First-principles data

DFT-HSE06 gives MgBeGe2As4 [I-4] (on the lattice of MgBeSi2As4) a calculated bandgap energy of 1.38 eV.